Computed values

Task: estimate the r²SCAN+rVV10 shifted to the HSE06 gap result for ordered KGa$_{0.5}$Al$_{0.5}$Te$_{2}$ (I$\bar{4}$).
Answer: refractive index at 589 nm (across c) 2.76 and refractive index at 589 nm (along c) 2.59

Q: What does r2SCAN meta-GGA give for Y3Ag4Ga2 (C2/m)?
A: The states at the Fermi level is 0.58 per eV per atom.

Q: What does r2SCAN meta-GGA give for BaSr2CaRh (P4/mmm)?
A: The volume is 41.6 Å³/atom.

Q: What does r2SCAN meta-GGA give for La2NiRh4P3 (P-4m2)?
A: The mean Bader charge (La) is 1.59 e, the mean Bader charge (Ni) is 0.02 e, the mean Bader charge (Rh) is -0.43 e and the mean Bader charge (P) is -0.50 e.

Task: estimate the r2SCAN meta-GGA result for lanthanum magnesium cobalt germanide (LaMgCo$_{2}$Ge$_{2}$) (P4mm).
Answer: electrons per atom (filled shells, La 5d) 2.4, band centre from the Fermi level (filled shells, La 5d) -2.35 eV, electrons per atom (filled shells, La 4f) 0.2, band centre from the Fermi level (filled shells, La 4f) -1.61 eV, electrons per atom (filled shells, Co 3d) 8.0 and band centre from the Fermi level (filled shells, Co 3d) -1.88 eV

Q: What does r²SCAN+SOC give for manganese zinc indium carbide (Mn$_{4}$ZnInC$_{2}$) (P$\bar{6}$m2)?
A: The magnetic anisotropy constant is 0.88 MJ/m³ and the magnetic anisotropy energy is 0.13 meV per magnetic atom.

Q: What does r2SCAN meta-GGA give for CaPtInSn (C2/m)?
A: The elastic constant (C46) is 0.4 GPa.

Task: estimate the r²SCAN+U result for calcium cadmium neptunium oxide (CaCd$_{2}$NpO$_{6}$) (R3).
Answer: field gradient Vzz (Ca) 0.64 ×10²¹ V/m², field gradient's asymmetry (Ca) 0.00, quadrupole coupling size (Ca) 0.636 MHz and highest NQR line (Ca) 0.136 MHz

Q: What does r2SCAN meta-GGA give for LuTl3 (Pm-3m)?
A: The electrons per atom (filled shells, Tl 6p) is 1.8 and the band centre from the Fermi level (filled shells, Tl 6p) is -3.10 eV.

Task: estimate the r²SCAN+rVV10 result for sodium actinium neptunium telluride (Na$_{3}$AcNp$_{2}$Te$_{6}$) (C2/m).
Answer: electrons per atom (filled shells, Te 5s) 1.7, band centre from the valence band top (filled shells, Te 5s) -10.64 eV, electrons per atom (filled shells, Te 5p) 4.7 and band centre from the valence band top (filled shells, Te 5p) -2.26 eV

Task: estimate the r²SCAN+rVV10 result for potassium manganese selenide (K$_{6}$MnSe$_{4}$) (P6$_{3}$mc).
Answer: nearest neighbours (Mn–Se) 2.57 Å and nearest neighbours (K–Se) 3.21 Å

Task: estimate the r²SCAN+U+rVV10 result for NaAg2CuCl5 (Cmc21).
Answer: spin polarisation of current -97 %

Task: estimate the r²SCAN+rVV10 shifted to the HSE06 gap result for indium telluride (InTe) (C2/m).
Answer: refractive index at 589 nm (along b) 3.54, refractive index at 589 nm (perpendicular to the bc plane) 3.64 and refractive index at 589 nm (along c) 3.81

Task: estimate the r2SCAN meta-GGA result for the Pd-Pt-Ag compound Pd$_{7}$Pt$_{4}$Ag (P$\bar{3}$m1).
Answer: nearest neighbours (Pd–Pd) 2.76 Å, nearest neighbours (Ag–Ag) 2.77 Å and nearest neighbours (Pt–Pt) 2.77 Å

Task: estimate the r2SCAN meta-GGA result for Ra2MgRuO6 (Fm-3m).
Answer: states at the Fermi level 0.48 per eV per atom

Task: estimate the r²SCAN+U result for molybdenum oxide (Mo$_{4}$O$_{11}$) (Cc).
Answer: net magnetic moment 0.03 μB/atom

Task: estimate the HSE06 hybrid DFT result for sodium lead technetium chloride (Na$_{2}$PbTcCl$_{8}$) (P2/m).
Answer: calculated least direct gap 1.89 eV

Task: estimate the r2SCAN meta-GGA result for Ta5Ru (P4/mmm).
Answer: field gradient Vzz (Ru) -7.75 ×10²¹ V/m², field gradient's asymmetry (Ru) 0.00, quadrupole coupling size (Ru) 86.1 MHz and highest NQR line (Ru) 25.8 MHz

Q: What does r2SCAN meta-GGA give for the Zr-Rh-Al compound Zr$_{2}$Rh$_{2}$Al (Immm)?
A: The reflectance (450 nm) is 46 %, the reflectance (550 nm) is 46 %, the reflectance (633 nm) is 53 % and the reflectance (650 nm) is 55 %.

Q: What does r2SCAN meta-GGA give for lanthanum manganese iron phosphide (LaMnFeP$_{2}$) (I$\bar{4}$m2)?
A: The quadrupole coupling size (Mn) is 21.7 MHz, the highest NQR line (Mn) is 5.75 MHz, the field gradient Vzz (Fe) is -2.44 ×10²¹ V/m², the field gradient's asymmetry (Fe) is 0.78, the field gradient Vzz (P) is -1.74 ×10²¹ V/m² and the field gradient's asymmetry (P) is 0.09.

Task: estimate the r2SCAN meta-GGA result for ordered LaIn$_{2.5}$Ga$_{0.5}$ (Amm2).
Answer: interband ε2 (3 eV) 13 and interband ε2 (5 eV) 7.0

Q: What does r²SCAN+rVV10 give for ordered AuInSe$_{0.5}$S$_{1.5}$ (C2)?
A: The calculated least direct gap with spin-orbit coupling is 1.21 eV.

Task: estimate the r2SCAN meta-GGA result for Sc4CoGa3 (P4/mmm).
Answer: electrons per atom (filled shells, Sc 3d) 1.9, band centre from the Fermi level (filled shells, Sc 3d) -1.87 eV, electrons per atom (filled shells, Co 3d) 7.8, band centre from the Fermi level (filled shells, Co 3d) -2.17 eV, electrons per atom (filled shells, Ga 4s) 1.2 and band centre from the Fermi level (filled shells, Ga 4s) -6.64 eV

Q: What does r2SCAN meta-GGA give for Co$_{21}$Ge$_{2}$B$_{6}$ (Fm$\bar{3}$m)?
A: The mean Bader charge (Co) is 0.10 e, the mean Bader charge (Ge) is 0.28 e and the mean Bader charge (B) is -0.45 e.

Q: What does r²SCAN+U+rVV10 give for Co(H$_{2}$PO$_{2}$)Cl·H$_{2}$O (Pbca)?
A: The field gradient Vzz (Cl) is 6.84 ×10²¹ V/m², the field gradient's asymmetry (Cl) is 0.65, the quadrupole coupling size (Cl) is 13.5 MHz and the highest NQR line (Cl) is 7.22 MHz.

Task: estimate the r2SCAN meta-GGA result for ordered Hf$_{0.5}$Zr$_{0.5}$PdCuGa (P$\bar{4}$m2).
Answer: mean Bader charge (Hf) 1.66 e, mean Bader charge (Zr) 1.61 e, mean Bader charge (Pd) -1.15 e, mean Bader charge (Cu) -0.46 e and mean Bader charge (Ga) -0.02 e

Q: What does r²SCAN shifted to the HSE06 gap give for Ba3Ca3Mo2N8 (P212121)?
A: The onset of direct absorption at 1 per μm is 3.36 eV, the calculated onset above band gap is 0.06 eV, the onset of direct absorption at 10 per μm is 3.58 eV, the direct absorption at 589 nm is 0.00 per μm and the efficiency of an ideal solar cell 0.5 μm thick by direct absorption is 2.0 %.

Q: What does r2SCAN meta-GGA give for AgScSe$_{2}$O$_{8}$ (R$\bar{3}$)?
A: The electron mass (in the ab plane) is 0.49 m_e and the electron mass (along c) is 0.58 m_e.

Q: What does r2SCAN meta-GGA give for the Ni-In compound NiIn$_{3}$ (Pnma)?
A: The mean Bader basin volume (Ni) is 15.6 Å³ and the mean Bader basin volume (In) is 21.4 Å³.

Q: What does r2SCAN meta-GGA give for sodium bismuth indium oxide (Na$_{2}$BiInO$_{4}$) (P2/m)?
A: The distance to the next valence band is 1.57 eV.

Task: estimate the r²SCAN+U result for FeV(PO4)2(OH)2 (P-1).
Answer: mean field temperature 32 K, Curie Weiss temperature -34 K, magnon bandwidth 3.4 meV, fastest magnon speed 3.1 km/s and slowest magnon speed 0.38 km/s

Task: estimate the r2SCAN meta-GGA result for ScZnInSn (Pmmm).
Answer: nearest neighbours (Sc–Sn) 3.03 Å and nearest neighbours (Zn–In) 3.03 Å